Calculated properties

Task: estimate the ωB97M-V/C-PCM//B3LYP-D4 result for the aqueous cleavage of the Ti-O bond of Ti(OH)3-OTi(OH)3 (a cluster model of TiO2) by HF with H3O⁺ (3 further explicit waters, etchant at 1 mol/L, its parts already together, a path on which the metal first binds the new group) (remark: this method missed its lab check; includes the metal's uptake of water; the metal may hold too few waters; forms with a further bridge, which can be much lower, were left out).
Answer: G(reactant complex) − G(separated reactants) at 25 °C -57.4 kJ/mol, free energy of TS1 (Ti–F formation with H transfer) relative to the isolated reactants at 25 °C -45.4 kJ/mol, Gibbs free energy of the intermediate (bond intact, new non-water ligand on the metal) relative to the separated reactants at 25 °C -107.6 kJ/mol and ΔGPC relative to isolated reactants (T = 25 °C) -66.1 kJ/mol

Q: What does PBE0-D3(BJ)/SMD//B3LYP-D4 give for the aqueous cleavage of the Hf-N bond of HfF3-NHHf(OH)3 (a cluster model of the oxidised surface of a nitride of Hf) by HF (3 further explicit waters, etchant at 1 mol/L, a path on which the metal first binds the new group) (remark: this method missed its lab check; includes the metal's uptake of water; the metal may hold too few waters; forms with a further bridge, which can be much lower, were left out)?
A: The G(reactant complex) − G(separated reactants) at 25 °C is -157.5 kJ/mol, the free energy of the Hf–F bond-forming transition state TS1 relative to the isolated reactants at 25 °C is -118.0 kJ/mol, the Gibbs free energy of the intermediate (bond intact, new non-water ligand on the metal) relative to the separated reactants at 25 °C is -206.1 kJ/mol, the Gibbs energy at 25 °C of the second transition state, where the hafnium–nitrogen bond breaks, referenced to infinitely separated reactants is -142.2 kJ/mol and the ΔGPC relative to isolated reactants (T = 25 °C) is -255.6 kJ/mol.

Task: estimate the r2SCAN-D4/SMD//B3LYP-D4 result for water-induced Ge–O bond scission of GeH3-OH in aqueous medium (extra explicit H2O: 3, medium: pure water, mechanism: associative) (remark: this method missed its lab check).
Answer: G(reactant complex) − G(separated reactants) at 25 °C 10.0 kJ/mol, G(adduct intermediate) − G(separated reactants) at 25 °C 83.2 kJ/mol, free energy of the second transition state (Ge–O bond breaking and 2 hydrogen transfers) with respect to the isolated reactants at 25 °C 82.7 kJ/mol and ΔGPC relative to isolated reactants (T = 25 °C) 8.2 kJ/mol

Task: estimate the LC-ωPBE-D3(BJ)/SMD//B3LYP-D4 result for the wet-etch step in which aqueous H2O2 breaks the Ga-O bond of the Ga2O3 cluster model Ga(OH)F(H2O)-OGa(OH)2(H2O) while keeping its own O-O bond (3 additional explicit water molecules, 1 M etchant, pathway in which the metal first binds the incoming group) (remark: this method missed its lab check; includes the metal's uptake of water; the metal may hold too few waters; forms with a further bridge, which can be much lower, were left out).
Answer: G(reactant complex) − G(separated reactants) at 25 °C -7.6 kJ/mol, free energy of the Ga–O bond-forming transition state TS1 relative to the isolated reactants at 25 °C 18.4 kJ/mol, Gibbs energy change at 25 °C from the separated reactants to the first intermediate (bond uncleaved, metal bearing a new group other than water) 6.7 kJ/mol, TS2 free energy vs. free reactants (2 H transfers, 25 °C) 23.1 kJ/mol, relative Gibbs energy ΔG of INT2 (bond uncleaved, incoming non-water group bound to the metal, 25 °C, separated reactants as zero) 0.1 kJ/mol and free energy of the third transition state (Ga-O bond breaking with hydrogen transfer) with respect to the isolated reactants at 25 °C 30.3 kJ/mol

Task: estimate the r2SCAN-D4/SMD//B3LYP-D4 result for Ge–Ge bond scission by NH2O⁻ in water for the germanium model cluster GeH(OH)2–GeH3 (3 additional explicit water molecules, 1 M etchant, associative mechanism) (remark: this method missed its lab check).
Answer: G(reactant complex) − G(separated reactants) at 25 °C -4.4 kJ/mol, ΔG for forming the first intermediate, an adduct, from the separate reactants at 25 °C 4.7 kJ/mol, ΔG‡ of TS2 (Ge–Ge scission, 25 °C) measured from the separated reactants 65.4 kJ/mol, Gibbs free energy change at 25 °C from the separated reactants to the second intermediate, with the bond broken and a new group bonded to the central atom 45.3 kJ/mol, Gibbs free energy of TS3 (H transfer) relative to the separated reactants at 25 °C 54.1 kJ/mol and ΔGPC relative to isolated reactants (T = 25 °C) -0.9 kJ/mol

Q: What does r2SCAN-D4/SMD//B3LYP-D4 give for the aqueous oxidation of the Ge-Si bond of Ge(SiH3)3-SiH3 (a cluster model of SiGe) by ClO⁻ (3 further explicit waters, etchant at 1 mol/L, multistep oxidation) (remark: this method missed its lab check)?
A: The G(reactant complex) − G(separated reactants) at 25 °C is 38.9 kJ/mol, the free energy of the Si–O bond-forming transition state TS1 relative to the isolated reactants at 25 °C is 44.3 kJ/mol, the relative Gibbs energy of the intermediate (bond unbroken, 25 °C, separated reactants = 0) is 40.6 kJ/mol, the Gibbs energy of the second transition state relative to the separated reactants (Ge-O forms, Ge-Si breaks and O-Cl breaks, 25 °C) is 31.1 kJ/mol and the ΔGPC relative to isolated reactants (T = 25 °C) is -346.5 kJ/mol.

Task: estimate the LC-ωPBE-D3(BJ)/SMD//B3LYP-D4 result for the aqueous cleavage of the Si-O bond of Si(OH)2-O in the ring Si(OH)2O(SiH2O) (a cluster model of strained SiO2) by HF2⁻ with NH4⁺ (1 M pre-complexed etchant, +3 explicit H2O, associative route) (remark: this method missed its lab check).
Answer: G(reactant complex) − G(separated reactants) at 25 °C 14.8 kJ/mol, free energy of TS1 (Si–F formation with H transfer) relative to the isolated reactants at 25 °C 29.2 kJ/mol, G(adduct intermediate) − G(separated reactants) at 25 °C -22.0 kJ/mol, Gibbs free energy of TS2 (Si–O bond cleavage with H transfer) relative to the separated reactants at 25 °C -17.7 kJ/mol and ΔGPC relative to isolated reactants (T = 25 °C) -94.9 kJ/mol

Task: estimate the ωB97M-V/C-PCM//B3LYP-D4 result for the aqueous Si-Si bond oxidation reaction Si(OH)3-SiH2SiH3 + H2O2 (cluster model of silicon) (3 extra explicit H2O, [etchant] = 1 M, multistep oxidation pathway) (remark: this method missed its lab check).
Answer: G(reactant complex) − G(separated reactants) at 25 °C 18.8 kJ/mol, free energy of TS1 (Si–O formation with H transfer) relative to the isolated reactants at 25 °C 74.7 kJ/mol, G(adduct intermediate) − G(separated reactants) at 25 °C 70.9 kJ/mol, ΔG(TS2) vs. separated reactants (Si–O formation, Si–Si and O–O scission, H transfer, 25 °C) 109.2 kJ/mol and ΔGPC relative to isolated reactants (T = 25 °C) -528.2 kJ/mol

Task: estimate the ωB97M-V/SMD//B3LYP-D4 result for the wet-etch step in which aqueous F⁻ breaks the Si-O bond of the SiO2 cluster model Si(OH)F2-OSiH3 (4 additional explicit water molecules, 1 M etchant, associative mechanism) (remark: this method missed its lab check).
Answer: G(reactant complex) − G(separated reactants) at 25 °C 10.0 kJ/mol, ΔG for forming the first intermediate, an adduct, from the separate reactants at 25 °C -20.3 kJ/mol, G(TS2) − ΣG(isolated reactants) for the Si–O bond-forming step at 25 °C 7.2 kJ/mol, ΔG(IM2) relative to isolated reactants (adduct, T = 25 °C) 6.6 kJ/mol, free energy of the third transition state (2 hydrogen transfers) relative to the isolated reactants at 25 °C 43.1 kJ/mol and Gibbs energy ΔG at 25 °C of the third intermediate (an adduct) referenced to infinitely separated reactants 43.0 kJ/mol

Q: What does r2SCAN-D4/SMD//B3LYP-D4 give for the aqueous cleavage of the Si-Si bond of SiH(OSiH3)(SiH3)-SiH3 (a cluster model of silicon's native oxide) by HF with H3O⁺ (reactants plus 3 explicit H2O, preformed etchant complex conc. 1 M, direct non-adduct route) (remark: this method missed its lab check)?
A: The G(reactant complex) − G(separated reactants) at 25 °C is 35.4 kJ/mol, the Gibbs energy at 25 °C of the activated complex (forming Si···F, breaking Si···Si, transfer of 4 H) minus that of the isolated reactants is 127.7 kJ/mol and the ΔGPC relative to isolated reactants (T = 25 °C) is -68.6 kJ/mol.

Q: What does ωB97M-V/SMD//B3LYP-D4 give for the aqueous cleavage of the Ge-O bond of Ge(OH)3-OGe(OH)3 (a cluster model of GeO2) by OH⁻ (4 further explicit waters, etchant at 1 mol/L, associative path) (remark: this method missed its lab check)?
A: The G(reactant complex) − G(separated reactants) at 25 °C is -25.1 kJ/mol, the free energy of TS1 (Ge–O formation with H transfer) relative to the isolated reactants at 25 °C is -13.6 kJ/mol, the G(adduct intermediate) − G(separated reactants) at 25 °C is -36.7 kJ/mol, the Gibbs energy at 25 °C of the second transition state, where the germanium–oxygen bond breaks, referenced to infinitely separated reactants is -1.3 kJ/mol and the ΔGPC relative to isolated reactants (T = 25 °C) is -24.9 kJ/mol.

Task: estimate the r2SCAN-D4/SMD//B3LYP-D4 result for the aqueous cleavage of the Si-O bond of Si(OH)3-OB(OH)3⁻ (a cluster model of borosilicate glass) by HO2⁻ (keeping its O-O bond) (3 further explicit waters, etchant at 1 mol/L, associative path) (remark: this method missed its lab check; continuum solvation is poor at so high a charge).
Answer: G(reactant complex) − G(separated reactants) at 25 °C -8.7 kJ/mol, free energy of the Si–O bond-forming transition state TS1 relative to the isolated reactants at 25 °C 31.9 kJ/mol, G(adduct intermediate) − G(separated reactants) at 25 °C 20.7 kJ/mol, free energy of the second transition state (Si–O bond breaking and 2 hydrogen transfers) with respect to the isolated reactants at 25 °C 51.9 kJ/mol and ΔGPC relative to isolated reactants (T = 25 °C) 8.8 kJ/mol

Q: What does r2SCAN-D4/SMD//B3LYP-D4 give for the aqueous-phase hydrolysis of the Al-P linkage by H3O⁺ in the AlCl2(H2O)-PH2 cluster representing AlP (hydrolytic pathway, 1 M etchant, 3 added explicit waters) (remark: this method missed its lab check; includes the metal's uptake of water; the metal may hold too few waters)?
A: The G(reactant complex) − G(separated reactants) at 25 °C is 13.2 kJ/mol, the ΔG(TS1) vs. separated reactants (H transfer, 25 °C) is 24.5 kJ/mol, the G_rel of the intermediate (bond retained, no new ligand but H₂O on the metal, T = 25 °C, isolated reactants as zero) is -69.6 kJ/mol and the ΔGPC relative to isolated reactants (T = 25 °C) is -92.0 kJ/mol.

Task: estimate the LC-ωPBE-D3(BJ)/SMD//B3LYP-D4 result for Ge–Ge bond scission by OH⁻ in water for the germanium model cluster GeH2(GeH3)–GeH3 (1 M etchant, +6 explicit H2O, direct reaction, no adduct formed) (remark: this method missed its lab check).
Answer: G(reactant complex) − G(separated reactants) at 25 °C 22.7 kJ/mol, Gibbs free energy of the intermediate (bond cleaved, new group on the central atom) relative to the separated reactants at 25 °C 96.8 kJ/mol, ΔG‡(TS2, H transfer) measured from the separated reactants at 25 °C 117.0 kJ/mol and ΔGPC relative to isolated reactants (T = 25 °C) 36.4 kJ/mol

Task: estimate the PBE0-D3(BJ)/SMD//B3LYP-D4 result for the aqueous cleavage of the Sc-N bond of Sc(OH)F(H2O)-NHSc(OH)2(H2O) (a cluster model of ScN) by HF2⁻ (3 further explicit waters, etchant at 1 mol/L, a path on which the metal first binds the new group) (remark: this method missed its lab check; includes the metal's uptake of water; the metal may hold too few waters; forms with a further bridge, which can be much lower, were left out).
Answer: G(reactant complex) − G(separated reactants) at 25 °C -67.1 kJ/mol, free energy of the Sc–F bond-forming transition state TS1 relative to the isolated reactants at 25 °C -32.6 kJ/mol, Gibbs energy change at 25 °C from the separated reactants to the first intermediate (bond uncleaved, metal bearing a new group other than water) -94.9 kJ/mol, G(TS2) − ΣG(isolated reactants) for the Sc–F bond-forming step at 25 °C -58.2 kJ/mol, relative Gibbs energy ΔG of INT2 (bond uncleaved, incoming non-water group bound to the metal, 25 °C, separated reactants as zero) -121.0 kJ/mol and free energy of the third transition state (Sc-N bond breaking with hydrogen transfer) with respect to the isolated reactants at 25 °C -70.9 kJ/mol

Q: What does ωB97M-V/SMD//B3LYP-D4 give for the aqueous cleavage of the Ge-Ge bond of GeH-Ge at a corner of a ten-atom cage cut from germanium and capped with H, as on a (111) face (a cluster model of germanium) by F⁻ (1 M etchant, +3 explicit H2O, direct reaction, no adduct formed) (remark: this method missed its lab check)?
A: The G(reactant complex) − G(separated reactants) at 25 °C is 29.2 kJ/mol, the Gibbs free energy of the intermediate (bond cleaved, new group on the central atom) relative to the separated reactants at 25 °C is 131.4 kJ/mol, the ΔG_TS2 (Ge-O bond forming + H transfer, T = 25 °C, relative to the free reactants) is 160.2 kJ/mol and the ΔGPC relative to isolated reactants (T = 25 °C) is 83.2 kJ/mol.

Task: estimate the ωB97M-V/SMD//B3LYP-D4 result for the aqueous cleavage of the Ti-N bond of Ti(OOH)(OH)2-NHTi(OH)3 (a cluster model of titanium nitride in peroxide) by HF2⁻ (3 further explicit waters, etchant at 1 mol/L, a path on which the metal first binds the new group) (remark: this method missed its lab check; includes the metal's uptake of water; the metal may hold too few waters; forms with a further bridge, which can be much lower, were left out).
Answer: G(reactant complex) − G(separated reactants) at 25 °C -8.4 kJ/mol, free energy of the Ti–F bond-forming transition state TS1 relative to the isolated reactants at 25 °C -1.3 kJ/mol, Gibbs free energy of the intermediate (bond intact, new non-water ligand on the metal) relative to the separated reactants at 25 °C -49.4 kJ/mol and ΔGPC relative to isolated reactants (T = 25 °C) -116.7 kJ/mol

Task: estimate the LC-ωPBE-D3(BJ)/SMD//B3LYP-D4 result for the aqueous cleavage of the Si-N bond of Si(NHSiH3)2F-NHSiH3 (a cluster model of silicon nitride) by water (helped by acetic acid) (3 further explicit waters, etchant at 1 mol/L, associative path) (remark: this method missed its lab check).
Answer: G(reactant complex) − G(separated reactants) at 25 °C 21.6 kJ/mol, free energy of the Si–O bond-forming transition state TS1 relative to the isolated reactants at 25 °C 44.7 kJ/mol, ΔG for forming the first intermediate, an adduct, from the separate reactants at 25 °C 34.7 kJ/mol, ΔG‡(TS2, H transfer) measured from the separated reactants at 25 °C 38.9 kJ/mol, ΔG(IM2) relative to isolated reactants (adduct, T = 25 °C) 27.4 kJ/mol and Gibbs energy ΔG at 25 °C of the third intermediate (an adduct) referenced to infinitely separated reactants 11.6 kJ/mol

Q: What does PBE0-D3(BJ)/SMD//B3LYP-D4 give for the aqueous cleavage of the Si-C bond of SiF3-C2H5 (a cluster model of a low-k film, as made or after a plasma) by acid hydrolysis with H3O⁺ (3 further explicit waters, etchant at 1 mol/L, associative path) (remark: this method missed its lab check; probably too high, as the hydronium must stay beside the bond)?
A: The G(reactant complex) − G(separated reactants) at 25 °C is 35.1 kJ/mol, the G(adduct intermediate) − G(separated reactants) at 25 °C is 70.5 kJ/mol, the Gibbs energy of the second transition state relative to the separated reactants (Si-O forms, Si-C breaks and 3 H transfers, 25 °C) is 175.8 kJ/mol and the ΔGPC relative to isolated reactants (T = 25 °C) is -28.5 kJ/mol.

Q: What does ωB97M-V/SMD//B3LYP-D4 give for the aqueous Si-Si bond oxidation reaction SiHF2-SiH3 + H2SO5 (cluster model of silicon) (microsolvated by 3 additional waters, 1 M etchant with its components preassociated, oxidation via a stepwise route) (remark: this method missed its lab check)?
A: The G(reactant complex) − G(separated reactants) at 25 °C is 25.1 kJ/mol, the G(adduct intermediate) − G(separated reactants) at 25 °C is 48.6 kJ/mol, the ΔG(TS2) vs. separated reactants (Si–O formation, Si–Si and O–O scission, H transfer, 25 °C) is 69.9 kJ/mol and the ΔGPC relative to isolated reactants (T = 25 °C) is -530.7 kJ/mol.

Task: estimate the r2SCAN-D4/SMD//B3LYP-D4 result for the aqueous cleavage of the Si-Si bond of SiHF-Si on an edge of a ten-atom silicon cage capped with H, as on a (100) face (a cluster model of silicon), by water (helped by H3PO4) (3 additional explicit water molecules, 1 M etchant, associative mechanism) (remark: this method missed its lab check).
Answer: G(reactant complex) − G(separated reactants) at 25 °C 32.7 kJ/mol, free energy of TS1 (Si–O formation with H transfer) relative to the isolated reactants at 25 °C 75.6 kJ/mol, ΔG for forming the first intermediate, an adduct, from the separate reactants at 25 °C 53.7 kJ/mol, ΔG‡ of TS2 (Si–Si scission, 25 °C) measured from the separated reactants 81.2 kJ/mol, Gibbs free energy change at 25 °C from the separated reactants to the second intermediate, with the bond broken and a new group bonded to the central atom 70.3 kJ/mol and free energy of the third transition state (3 hydrogen transfers) relative to the isolated reactants at 25 °C 72.4 kJ/mol

Task: estimate the DLPNO-CCSD(T)/CBS//B3LYP-D4 plus ωB97M-V/SMD solvation result for HF/H3O⁺ etching of the Si–O bond of SiF2–O in the cyclic cluster SiF2O(SiH2O) modelling strained SiO2, in aqueous solution (1 M pre-complexed etchant, +3 explicit H2O, associative route) (remark: this method missed its lab check).
Answer: G(reactant complex) − G(separated reactants) at 25 °C 33.0 kJ/mol, G(adduct intermediate) − G(separated reactants) at 25 °C -32.7 kJ/mol and ΔGPC relative to isolated reactants (T = 25 °C) -108.6 kJ/mol

Q: What does r2SCAN-D4/SMD//B3LYP-D4 give for NH3-mediated Si–O bond hydrolysis in Si(OH)F2–OSi(OH)3 (SiO2 cluster model) in water (3 additional explicit water molecules, 1 M etchant, associative mechanism) (remark: this method missed its lab check)?
A: The G(reactant complex) − G(separated reactants) at 25 °C is -28.0 kJ/mol, the free energy of TS1 (Si–O formation with H transfer) relative to the isolated reactants at 25 °C is -2.3 kJ/mol, the G(adduct intermediate) − G(separated reactants) at 25 °C is -37.5 kJ/mol, the Gibbs energy at 25 °C of the second transition state, where the silicon–oxygen bond breaks, referenced to infinitely separated reactants is 11.8 kJ/mol and the ΔGPC relative to isolated reactants (T = 25 °C) is -15.1 kJ/mol.

Q: What does LC-ωPBE-D3(BJ)/SMD//B3LYP-D4 give for the aqueous cleavage of the Si-N bond of Si(NH2)2(OH)-NHSiH3 (a cluster model of silicon nitride) by water (1 further explicit water, in pure water, associative path) (remark: this method missed its lab check)?
A: The G(reactant complex) − G(separated reactants) at 25 °C is 13.4 kJ/mol, the first transition-state Gibbs energy referenced to infinitely separated reactants (silicon–oxygen bond formation and 2 hydrogen transfers, 25 °C) is 70.8 kJ/mol, the ΔG for forming the first intermediate, an adduct, from the separate reactants at 25 °C is -7.8 kJ/mol, the ΔG(IM2) relative to isolated reactants (adduct, T = 25 °C) is 42.9 kJ/mol, the Gibbs energy ΔG at 25 °C of the third intermediate (an adduct) referenced to infinitely separated reactants is 32.8 kJ/mol and the ΔG‡ of TS4 (Si–N bond scission) measured from the separated reactants at 25 °C is 36.2 kJ/mol.